DFT results

PBE0-D3(BJ)//ωB97X-D3(BJ) predicts that the association complex formed by ScHCl2 and BH3 in the gas phase before they exchange ligands to yield ScH2Cl and BH2Cl (in the singlet electronic state) (remark: not checked against measurements) has a 298 K enthalpy referenced to the isolated reactants of -253.3 kJ mol⁻¹. ωB97M-V//ωB97X-D3(BJ) predicts that the product complex of the gas-phase ligand exchange Ti(CH3)Cl3 + Al(N(CH3)2)3 → Ti(N(CH3)2)Cl3 + Al(N(CH3)2)2(CH3) (singlet) (remark: not checked against measurements) has a 298 K enthalpy referenced to the isolated reactants of -181.6 kJ mol⁻¹. PW6B95-D3(BJ)//ωB97X-D3(BJ) predicts that the RC of the gas-phase abstraction step H + Nb(N(CH3)2)5 → H2 + Nb(CH3NCH2)(N(CH3)2)4 (S = 1/2) (remark: not checked against measurements) has a 298 K enthalpy referenced to the isolated reactants of -55.3 kJ mol⁻¹. PW6B95-D3(BJ)//ωB97X-D3(BJ) predicts that a reaction intermediate of ZrCl4 + BBr3 → ZrBrCl3 + BBr2Cl (ligand exchange, gas phase) (2S+1 = 1, both reactant-side and product-side bonds present) (remark: not checked against measurements) has a 298 K enthalpy referenced to the isolated reactants of -28.8 kJ mol⁻¹. r2SCAN-D4//ωB97X-D3(BJ) gives the encounter complex in the gas-phase protolytic reaction of MoOCl3 with HCOOH yielding MoO(HCOO)Cl2 and HCl (S = 1/2) (remark: not checked against measurements) a 298 K enthalpy referenced to the isolated reactants of -88.4 kJ mol⁻¹. PW6B95-D3(BJ)//ωB97X-D3(BJ) gives the reactant complex of the gas-phase ligand exchange MoH2(EtCp)2 + Al(CH3)3 → MoH(EtCp)2(CH3) + AlH(CH3)2 (in the singlet electronic state) (remark: not checked against measurements) a 298 K enthalpy referenced to the isolated reactants of -75.3 kJ mol⁻¹. ωB97M-V//ωB97X-D3(BJ) predicts that the WBr5·HN(CH3)2 adduct preceding gas-phase protolysis to W(N(CH3)2)Br4 and HBr (S = 1/2) (remark: not checked against measurements; strong spin-orbit coupling is left out) has a 298 K enthalpy referenced to the isolated reactants of -123.9 kJ mol⁻¹. PBE0-D3(BJ)//ωB97X-D3(BJ) predicts that the reactant complex of the gas-phase abstraction Ti(CH3CH(CH3)O)4 + CH3 → Ti(CH3CH(CH2)O)(CH3CH(CH3)O)3 + CH4 (S = 1/2) (remark: not checked against measurements) has a 298 K enthalpy referenced to the isolated reactants of -6.8 kJ mol⁻¹. PBE0-D3(BJ)//ωB97X-D3(BJ) predicts that the reactant complex of the gas-phase abstraction Mo((CH3)3CN)2Cl2 + CH3 → Mo((CH3)3CN)2Cl + CH3Cl (S = 1/2) (remark: not checked against measurements) has a 298 K enthalpy referenced to the isolated reactants of -6.6 kJ mol⁻¹. ωB97M-V//ωB97X-D3(BJ) gives the reactant complex of the gas-phase silylation Ni(dmap)2 + SiH2Cl2 → Ni(SiHCl2)(dmap) + Hdmap (singlet; Hdmap: 1-dimethylamino-2-propanol, dmap: 1-dimethylamino-2-propoxide) (remark: not checked against measurements; spin-contaminated) a 298 K enthalpy referenced to the isolated reactants of -45.7 kJ mol⁻¹. PW6B95-D3(BJ)//ωB97X-D3(BJ) gives the reactant complex of the gas-phase abstraction Ru(dmbd)(CO)3 + O → Ru(CH3C(CH2)C(CH2)CH2)(CO)3 + OH (triplet; dmbd: 2,3-dimethylbutadiene) (remark: not checked against measurements) a 298 K enthalpy referenced to the isolated reactants of -104.3 kJ mol⁻¹. ωB97M-V//ωB97X-D3(BJ) gives the exit-channel complex of the gas-phase HfHF3 + SiH4 → HfH2F2 + SiH3F ligand exchange (in the singlet electronic state) (remark: not checked against measurements) a 298 K enthalpy referenced to the isolated reactants of 65.0 kJ mol⁻¹. PBE0-D3(BJ)//ωB97X-D3(BJ) gives the reactant complex of the gas-phase protolysis ZrCl4 + HN(CH3)2 → Zr(N(CH3)2)Cl3 + HCl (singlet) (remark: not checked against measurements) a 298 K enthalpy referenced to the isolated reactants of -103.2 kJ mol⁻¹. r2SCAN-D4//ωB97X-D3(BJ) gives the reactant complex of the gas-phase reaction HfCp2Cl2 + Si(OSiH3)3 → HfCp2Cl + SiCl(OSiH3)3 (doublet; second reactant: a molecular model of an E′ centre, which is a threefold Si with an unpaired electron; surface modeled: silica) (remark: not checked against measurements; strong spin-orbit coupling is left out) a 298 K enthalpy referenced to the isolated reactants of -27.1 kJ mol⁻¹. PBE0-D3(BJ)//ωB97X-D3(BJ) predicts that the exit-channel complex of the gas-phase TaHBr4 + AlH3 → TaH2Br3 + AlH2Br ligand exchange (in the singlet electronic state) (remark: not checked against measurements) has a 298 K enthalpy referenced to the isolated reactants of -167.0 kJ mol⁻¹. r2SCAN-D4//ωB97X-D3(BJ) gives the reactant complex of the gas-phase ligand exchange ScHCl2 + AlH3 → ScH2Cl + AlH2Cl (singlet) (remark: not checked against measurements) a 298 K enthalpy referenced to the isolated reactants of -194.6 kJ mol⁻¹. PBE0-D3(BJ)//ωB97X-D3(BJ) gives the product complex of the gas-phase protolysis Ta((CH3)3CN)(N(CH3)2)3 + (CH3)3CNH2 → Ta((CH3)3CNH)((CH3)3CN)(N(CH3)2)2 + HN(CH3)2 (singlet) (remark: not checked against measurements) a 298 K enthalpy referenced to the isolated reactants of -32.6 kJ mol⁻¹. r2SCAN-D4//ωB97X-D3(BJ) predicts that the reactant complex of the gas-phase oxidative addition Rh(MeCp) + HBr → RhH(MeCp)Br (in the S = 1 spin state) (remark: not checked against measurements) has a 298 K enthalpy referenced to the isolated reactants of -77.1 kJ mol⁻¹. r2SCAN-D4//ωB97X-D3(BJ) gives an intermediate of the gas-phase oxidative addition Ir(C2H4)(acac) + CH4 → IrH(C2H4)(acac)(CH3) (singlet, with both the old and the new bonds; acac: acetylacetonate) (remark: not checked against measurements) a 298 K enthalpy referenced to the isolated reactants of -78.7 kJ mol⁻¹. ωB97M-V//ωB97X-D3(BJ) predicts that the reactant complex of the gas-phase abstraction Rh(MeCp)(chd) + Br → Rh(cyclo[CH2CHCHCHCHCH])(MeCp) + HBr (doublet; chd: 1,3-cyclohexadiene) (remark: not checked against measurements) has a 298 K enthalpy referenced to the isolated reactants of -131.1 kJ mol⁻¹. PBE0-D3(BJ)//ωB97X-D3(BJ) predicts that the association complex formed by Ti(C2H5)Cl3 and Zn(C2H5)2 in the gas phase before they exchange ligands to yield Ti(C2H5)2Cl2 and Zn(C2H5)Cl (in the singlet electronic state) (remark: not checked against measurements) has a 298 K enthalpy referenced to the isolated reactants of -6.3 kJ mol⁻¹. ωB97M-V//ωB97X-D3(BJ) predicts that the product complex of the gas-phase ligand exchange SiH3N(CH3)2 + In(CH3)3 → SiH2(CH3)(N(CH3)2) + InH(CH3)2 (singlet) (remark: not checked against measurements) has a 298 K enthalpy referenced to the isolated reactants of -99.2 kJ mol⁻¹. PW6B95-D3(BJ)//ωB97X-D3(BJ) gives the reactant complex of the gas-phase protolysis Cu(P(CH3)3)(acac) + HCl → Cu(P(CH3)3)Cl + Hacac (singlet; Hacac: acetylacetone (enol), acac: acetylacetonate) (remark: not checked against measurements) a 298 K enthalpy referenced to the isolated reactants of -55.2 kJ mol⁻¹. PBE0-D3(BJ)//ωB97X-D3(BJ) predicts that the reactant-complex minimum on the gas-phase potential energy surface for the oxidative addition Mo(CH2CHCHCH2)2 + Si2H6 → Mo(CH2CHCHCH2)2(SiH3)2 (in the S = 1 spin state) (remark: not checked against measurements) has a 298 K enthalpy referenced to the isolated reactants of -55.1 kJ mol⁻¹.